First-principles data

[DD-PBE0] C₄H₄Cl₂HgN₂ (space group C2/c, No. 15): theoretical Eg = 4.64 eV
[HSEsol] Hf₃Pt₂NiAl₃ (space group P6̄2m, No. 189), uniaxial strain ∥ [0001]: +2.4%, transverse dimensions constant: theoretical Eg = 0.00 eV
[WC] PtF3 (space group P321): theoretical Eg = 0.00 eV
[optB88-vdW] C₂₈H₂₀N₂O₂S₂ (space group P2₁/c, No. 14), under 2 GPa pressure: theoretical Eg = 1.08 eV